Calculated properties

Task: estimate the rev-vdW-DF2//r²SCAN+rVV10 result for the etch step (*O)3SiCl + HF(g) + HF(g) → (*O)2SiClF + *OH + HF(g) (HF breaking the Si-O back bond, with a second HF as the proton's relay) on α-cristobalite SiO2(101) surface with a coverage of 4.9 Cl/nm² (simulation cell of 1.63 nm²) (remark: r2SCAN+rVV10 missed its lab check on barriers; a better way to the gas may need less).
Answer: effective barrier (largest energy rise from an earlier to a later state along the pathway, including desorption) 1.18 eV

Q: What does transition-state theory on r²SCAN+rVV10 give for the reaction Zn-O + HF → Zn-F + H-O of one molecule with one Zn-O bond in Zn2SiO4 in non-crystalline form (for one 1.95 Å Zn–O linkage taken as typical, its attacked Zn having 4 bonds to O and its outgoing O having 1 to Si and 2 to Zn, at 109° and 135° to the linkage) (remark: not checked against measurements; a learned potential made the glass; other bonds change too; the search is unsure in glasses with a metal; rough, as the saddle's unstable mode wasn't resolved; the attacked bond doesn't fully break; a higher saddle may lie on the way; no tunnelling or back reaction)?
A: The log₁₀ k_eff (effective rate per bond in s⁻¹, equilibrium with 1 bar gas, 400 °C) is 0.3 and the log₁₀ k_eff (effective rate per bond in s⁻¹, equilibrium with 1 bar gas, 900 °C) is 2.3.

Q: What does r2SCAN give for the He–vacancy complex in cubic Al (aluminum) (Fm-3m, cubic) (remark: not checked against measurements)?
A: The log10 of the vacancy concentration per host atom required to trap 50% of the He at 100 °C is -36.6, the log10 of the vacancy concentration per host atom required to trap 50% of the He at 400 °C is -20.1 and the log10 of the vacancy concentration per host atom required to trap 50% of the He at 800 °C is -12.4.

Q: What does r²SCAN+rVV10 give for the band of the scissor of NH2 bonded to two Hf (one mode per cell) at the reacting site before the step N-H* + SiMe3(NMe2) → N-SiMe3* + HNMe2 on aminated monoclinic HfO2(001) with 3.8 bridging NH2 and 3.8 bridging OH per square nanometre (in-plane cell area of 1.1 nm²) (remark: not checked against measurements)?
A: The absolute IR intensity A per cell (E-field perpendicular to the surface) is 24 km/mol.

Q: What does r²SCAN+rVV10 give for a single nickel adatom at the B-type step edge, with its triangular microfacet, on magnesium (0001) (remark: this method missed its lab check on metal adatoms; one such structure, met by chance)?
A: The adsorption energy vs. the gas-phase atom in the incorporated or restructured geometry is -4.388 eV.

Q: What does PW6B95-D3(BJ)//ωB97X-D3(BJ) give for the gas-phase ligand exchange HfF4 + SiCl(CH3)3 → HfClF3 + SiF(CH3)3 (remark: not checked against measurements)?
A: The enthalpy of reaction at 298 K is -19.2 kJ/mol.

Task: estimate the rev-vdW-DF2 result for atomic H adsorbed on Rh(100) (remark: this method missed its lab check).
Answer: formation energy w.r.t. H2 gas -0.52 eV

Q: What does B3LYP-D4/C-PCM with no outer waters give for the VOF2(OH)2²⁻ ion in water solution (distorted trigonal bipyramidal, doublet)?
A: The highest normal-mode frequency (harmonic) is 3788 cm-1.

Task: estimate the r2SCAN result for a Cu dopant on an Al site (Cu(Al)) in tetragonal Ru2Al3 (I4/mmm, tetragonal) (lowest-energy inequivalent site, rich limits bounded by the elemental phases or spontaneous vacancy formation, competing compounds not considered) (remark: not checked against measurements).
Answer: dissolution energy of Cu from bulk Cu (Ru-rich) 0.57 eV and dissolution energy of Cu from bulk Cu (Al-rich) 1.84 eV

Q: What does HSE06 give for Pt on In's site in zinc-blende InP (F-43m) (net spin 2 μB at charge +1 and 3 μB at charge 0) (remark: the spin is unsure; such values missed their lab check)?
A: The lattice relaxation energy in charge state +1, starting from the relaxed structure of charge state 0 is 0.13 eV, the SHR in charge state +1, from the geometry of charge state 0 is 8.6, the ħΩ (charge +1, +1/0 configuration coordinate) is 13 meV, the lattice relaxation energy in charge state 0, starting from the relaxed structure of charge state +1 is 0.15 eV, the SHR in charge state 0, from the geometry of charge state +1 is 9.4 and the ħΩ (charge 0, +1/0 configuration coordinate) is 14 meV.

Q: What does DD-r²SCAN give for a Hf dopant on an Al site adjacent to a Zr dopant on an Al site (Hf(Al)–Zr(Al)) in α-aluminum oxide (R-3c, rhombohedral) (lowest-energy configuration for each charge state) (remark: the supercell may bias an open shell's anisotropy; not checked against measurements)?
A: The min eig(Pij), elastic dipole tensor, q = -1, EF − E_VBM = 0 (positive for expansion) is 33.1 eV, the elastic dipole tensor, middle principal component, q = -1, EF at VBM, positive if the defect expands the lattice is 44.8 eV and the highest principal component of the elastic dipole tensor, P_max (charge state -1, Fermi level at the valence band maximum, positive for expansion of the host) is 56.9 eV.

Task: estimate the DD-RSH-CAM result for a Cu dopant on a Ga site (Cu(Ga)) in cubic ordered Ga0.25Al0.75P (P-43m, cubic) (atomically ordered alloy) (remark: this method missed its lab check).
Answer: maximum stable charge state, q_max 0.00 e and lowest charge state that is stable -2 e

Task: estimate the ωB97M-V/C-PCM//B3LYP-D4 result for the aqueous-phase reaction between HOCl and GeH(SiH3)3 forming HCl and Ge(OH)(SiH3)3 (in pure water, 1 M undissociated molecules, continuum solvation only) (remark: checked against only a few measurements).
Answer: free-energy change ΔG from reactants to products at 25 °C -252.3 kJ/mol

Task: estimate the DD-r²SCAN result for a S dopant on a N site adjacent to a Ga-site vacancy (S(N)–V(Ga)) in GaN (gallium(III) nitride) (M_tot = 2 μ_B at q = 0, M_tot = 1 μ_B at q = -1) (remark: such values missed their lab check).
Answer: vertical PL energy, conduction band electron captured by the defect at q = 0 1.22 eV, vertical photoionisation energy for electron release from charge state -1 2.50 eV, vertical emission energy for recombination of a valence band hole with the defect in charge state -1 1.19 eV and E_abs for hole photoemission to the valence band from q = 0 (vertical) 2.48 eV

Q: What does TASK on r²SCAN geometries give for AlSb (F-43m) at a substitutional Zn doping level of 5.4×10²⁰ cm⁻³ (Al-site dopant fraction x = 3.12%) (ordered neutral dopants, r2SCAN+rVV10 lattice parameters of the pristine host, spin-orbit coupling neglected) (remark: the same calculation in HSE06 missed its lab check)?
A: The computed band gap change of the undoped host at the same hole concentration in a jellium background is 0.019 eV, the optical mass m_opt with the acceptors replaced by host atoms and jellium at the same hole count is 0.410 m_e and the bare plasma frequency ωp of the pristine host at equal hole density in a uniform neutralising background is 1.34 eV.

Task: estimate the harmonic transition-state theory on optB88-vdW//rev-vdW-DF2 result for the reaction MoH2(EtCp)2* → MoH(EtCp)2* + H* on Mo(110) (remark: the same calculation in rev-vdW-DF2 missed its lab check on barriers; an adsorbate's ring lies on the surface, and has nearly left its metal; it probably has a faster way to split).
Answer: 200 °C forward rate constant, log10(k/s⁻¹) 12.0, 300 °C forward rate constant, log10(k/s⁻¹) 12.2, 400 °C forward rate constant, log10(k/s⁻¹) 12.4 and 300 °C reverse rate constant per site at unit coverages, log10(k/s⁻¹) 10.1

Q: What does HSE06 give for a near-interface V_O–Cl defect in the a-SiO2/β-Ga2O3(-201) stack (1.0 Å on the β-Ga2O3 side of interface 1) (remark: one site in one model; one charge is only metastable; this method missed its lab check)?
A: The charge transition level (CTL) 0/-1 with the β-Ga2O3 VBM set to zero is 4.49 eV.

Task: estimate the r²SCAN on HSE06 geometries result for B on Si's site next to Cl on C's site in 4H-SiC (P63mc) (4H polytype, charge +1, spin 1/2, on the hexagonal site of C and the quasi-cubic site of Si, about C1 symmetry, nucleus: Si with 4 C at 1.89 to 1.90 Å and 1 Si at 2.64 Å, 2.64 Å from the atom with the most spin).
Answer: N↑ − N↓ in the atom's Voronoi cell 0.051 electrons

Task: estimate the LAK on r²SCAN geometries result for R3m-structured InGaZnO4 with 4.9×10²⁰ Zr atoms per cubic centimeter in place of 4% of its In atoms (Ga and Zn on separate crystal planes, periodically arranged neutral dopants, cell fixed to the undoped r2SCAN one, spin-orbit interaction omitted) (remark: not checked against measurements).
Answer: rms electron–impurity matrix element times supercell volume at momentum transfer 0.50 Å⁻¹, 0.80 eV from the band edge 27 eV Å³

Task: estimate the r²SCAN+rVV10 result for a slab model of the orthorhombic Pca21 Hf0.5Zr0.5O2 (011) surface (free-standing, 8 cation layers) (polar along c, Hf and Zr ordered in alternate layers, positive face carrying 2 extra OH⁻ and negative face 2 extra H⁺ per 37 Å²) (remark: not checked against measurements; includes the effect of the field from its faces' net charge; the bare film is only metastable; it may have no barrier to the lower form; only metastable).
Answer: E_ads per charge pair put on the faces of the bare film by taking up H2O (negative if favourable) -1.962 eV

Q: What does HSE06 (partly with r²SCAN force constants) + T-matrix and Boltzmann transport give for a W dopant on a Ga site (W(Ga)) in β-gallium(III) oxide (Ga(oct) site, q = +2, 1 unpaired electron, phonon scattering by free carriers omitted, 1×10^20 cm^-3 defects, T = 300 K, RTA solution of the BTE) (remark: the same calculation in r2SCAN missed its lab check on dopants that give free carriers; the defect's scattering is probably a little low; leaves out scattering by the defect's spin or reorientation)?
A: The frequency below which phonons contribute 50% of κL is 2.0 THz and the phonon MFP at 50% thermal conductivity accumulation is 67 nm.

Q: What does r²SCAN ΔSCF give for a Be dopant on a Ga site adjacent to an As-site vacancy (Be(Ga)–V(As)) in GaAs (gallium(III) arsenide) (charge 0, atom: Ga with 3 As at 2.50 to 2.62 Å and 1 Ga at 2.94 Å, 2.0 Å from the defect) (remark: such values missed their lab check, which had only other elements; one k-point can split like atoms by about 0.3 eV)?
A: The Ga 2p core-level shift (CLS) referenced to the ideal bulk crystal is -0.18 eV, the Ga 2p initial-state CLS vs. defect-free bulk is -0.06 eV and the screening contribution to the Ga 2p binding-energy shift with respect to the pristine crystal is -0.12 eV.

Task: estimate the rev-vdW-DF2 result for substitutional Cu at the Ni site 1.4 Å below the Al-terminated NiAl(100) surface (remark: this method missed its lab check on pure metals; the clean slab may be magnetic).
Answer: reaction energy for substituting Cu for Ni, consuming solid Cu and forming ferromagnetic solid Ni 0.88 eV

Task: estimate the HSE06 on r²SCAN geometries result for an In atom (bonded to 6 O at 2.13 to 2.42 Å) in amorphous In-Ga-Zn oxide (In:Ga:Zn = 1:1:2) (defect-free, quenched sample 7) (remark: such values missed their lab check, which had only other elements; a learned potential made the glass).
Answer: indium-115 quadrupolar coupling C_Q 155 MHz